Calculated properties

[LAK on r2SCAN geometries] a-InGaZnO4 cooled at a rate of 270 × 10¹² K/s, O atom (bonded to 1 In, 1 Ga and 1 Zn; 3.92 Å from the defect) at an O vacancy (charge 0; the missing O was bonded to 2 In and 2 Zn; nearest metals Zn at 1.5 Å, Zn at 1.9 Å, In at 1.9 Å, In at 2.4 Å and Ga at 3.5 Å) (remark: such values missed their lab check; a learned potential made the glass; the sign means little, as η is near 1): C_Q (e²qQ/h) of ¹⁷O = -4.77 MHz